Simulation summary

Formula; Symmetry; System; Functional; Remark; Substitution energy [eV]
SrTa4O11; P6322; Zr substituting for Ta (site 2 of 2), 1 in 8; mBEEF; doubtful: it includes the strain energy of another functional's geometry; 0.57